hexagonal TaSi2(10-10) on an orthorhombic CaZrO3(001) substrate; r2SCAN+rVV10 with HSE06 band edges (remark: this method failed a lab check: a barrier's change between two metals on one substrate); Schottky barrier to the conduction band: 1.33 eV; Schottky barrier to the valence band: 4.31 eV
cubic NiAl(110) on a cubic RbCl(110) substrate; r2SCAN+rVV10 with HSE06 band edges (remark: this method failed a lab check: a barrier's change between two metals on one substrate); Schottky barrier to the conduction band: 2.83 eV; Schottky barrier to the valence band: 3.46 eV
cubic Ir(110) on a monoclinic SrNb2O6(010) substrate; r2SCAN+rVV10 with HSE06 band edges (remark: this method failed a lab check: a barrier's change between two metals on one substrate); Schottky barrier to the conduction band: 0.876 eV; Schottky barrier to the valence band: 3.63 eV
C49 ZrSi2(010) on a cubic HfO2(111) substrate; r2SCAN+rVV10 with HSE06 band edges (remark: this method failed a lab check: a barrier's change between two metals on one substrate); Schottky barrier to the conduction band: 1.54 eV; Schottky barrier to the valence band: 3.89 eV
P4132 Nb3Al2C(100) on Fm-3m TbN(100); r2SCAN+rVV10 with HSE06 band edges (remark: this method failed a lab check: a barrier's change between two metals on one substrate; 4f levels left out); Schottky barrier to the conduction band: -0.348 eV; Schottky barrier to the valence band: 1.08 eV
TaN(10-10) [P-6m2] on a cubic BeS(110) substrate; r2SCAN+rVV10 with HSE06 band edges (remark: this method failed a lab check: a barrier's change between two metals on one substrate); Schottky barrier to the conduction band: 2.17 eV; Schottky barrier to the valence band: 1.90 eV
ML WSe2 contacted by TiSe2; r2SCAN+rVV10 with HSE06 band edges (remark: this method failed a lab check: a barrier's change between two contacts, against spectra); Schottky barrier to the conduction band: 1.78 eV; Schottky barrier to the valence band: -0.0335 eV
Ni/SiGe(110) metal-semiconductor junction; r2SCAN with HSE06 band edges; Schottky barrier to the conduction band: 0.636 eV; Schottky barrier to the valence band: 0.398 eV
tetragonal Hf2Si(001) on a monoclinic TiS3(10-1) substrate; r2SCAN+rVV10 with HSE06 band edges (remark: this method failed a lab check: a barrier's change between two metals on one substrate); Schottky barrier to the conduction band: 0.273 eV; Schottky barrier to the valence band: 0.813 eV
SrSi/Ge(110) metal-semiconductor junction; r2SCAN with HSE06 band edges; Schottky barrier to the conduction band: 0.755 eV; Schottky barrier to the valence band: -0.103 eV
CrB-type NiB(010) on a monoclinic ScAl3N4(010) [wurtzite (11-20)] substrate; r2SCAN+rVV10 with HSE06 band edges (remark: this method failed a lab check: a barrier's change between two metals on one substrate); Schottky barrier to the conduction band: 2.56 eV; Schottky barrier to the valence band: 2.48 eV
Cr(110)–wolframite-type ZnWO4(010) interface; r2SCAN+rVV10 with HSE06 band edges; Schottky barrier to the conduction band: 0.666 eV
orthorhombic LaRh(010) on a cubic CdS(100) substrate, lattice match 2; r2SCAN+rVV10 with HSE06 band edges (remark: this method failed a lab check: a barrier's change between two metals on one substrate); Schottky barrier to the conduction band: -0.145 eV; Schottky barrier to the valence band: 2.26 eV
hexagonal Re(0001) on an orthorhombic As2SO6(001) substrate; r2SCAN+rVV10 with HSE06 band edges (remark: this method failed a lab check: a barrier's change between two metals on one substrate); Schottky barrier to the conduction band: 2.95 eV; Schottky barrier to the valence band: 2.77 eV
fcc Al(100) on a monoclinic ZrSe3(001) substrate; r2SCAN+rVV10 with HSE06 band edges (remark: this method failed a lab check: a barrier's change between two metals on one substrate); Schottky barrier to the conduction band: 0.0609 eV; Schottky barrier to the valence band: 0.886 eV
Rh(001)–molybdite-type MoO3(100) interface; r2SCAN+rVV10 with HSE06 band edges; Schottky barrier to the conduction band: 0.386 eV
cubic Mo3Ge(100) on a monoclinic BiVO4(010) substrate; r2SCAN+rVV10 with HSE06 band edges (remark: this method failed a lab check: a barrier's change between two metals on one substrate); Schottky barrier to the conduction band: 0.294 eV; Schottky barrier to the valence band: 2.84 eV
hexagonal Zn(0001) on a cubic Rb2Te(111) substrate; r2SCAN+rVV10 with HSE06 band edges (remark: this method failed a lab check: a barrier's change between two metals on one substrate); Schottky barrier to the conduction band: 0.699 eV; Schottky barrier to the valence band: 1.82 eV
amorphous MgZrO3 on a 4H-SiC substrate; r2SCAN with hybrid band edges (remark: a learned potential made the glass; this method failed a lab check: barrier for electrons); conduction-band offset ΔEc (MgZrO3 minus 4H-SiC): 0.453 eV
P4/mmm NbIr(110) on Imma Zn2SnO4(001) [spinel (100)]; r2SCAN+rVV10 with HSE06 band edges (remark: this method failed a lab check: a barrier's change between two metals on one substrate); Schottky barrier to the conduction band: -0.0392 eV; Schottky barrier to the valence band: 2.85 eV
ML α-In2Se3 (tetrahedral In down) contacted by VN(100); r2SCAN+rVV10 with HSE06 band edges (remark: this method failed a lab check: a barrier's change between two contacts, against spectra); Schottky barrier to the conduction band: 0.0471 eV; Schottky barrier to the valence band: 1.49 eV
ZrN on SiGe(001); r2SCAN with HSE06 band edges (remark: this method failed a lab check: a barrier's change between two nitrides or other such compounds on Si or Ge); Schottky barrier to the conduction band: 0.688 eV; Schottky barrier to the valence band: 0.346 eV
cubic HoTe(100) on a cubic ZnSe(110) substrate; r2SCAN+rVV10 with HSE06 band edges (remark: this method failed a lab check: a barrier's change between two metals on one substrate; 4f levels left out); Schottky barrier to the conduction band: 0.456 eV; Schottky barrier to the valence band: 1.89 eV
trigonal SiTe2(0001) on a rhombohedral CaCO3(0001) substrate; r2SCAN+rVV10 with HSE06 band edges (remark: this method failed a lab check: a barrier's change between two metals on one substrate); Schottky barrier to the conduction band: 4.56 eV; Schottky barrier to the valence band: 2.58 eV